formula  system  theory  remark  stable defect charge state q from VBM to CBM of Si [e]
Si dangling bond (backed by two O and one Si) with added NH2 near the interface of SiO2 on Si(001) (model 2)  at a depth of 0.9 Å in amorphous SiO₂ from interface 1  HISS  one site in one model; shallow levels aren't counted; a lower structure may be missing; its depth differs with its charge  0.00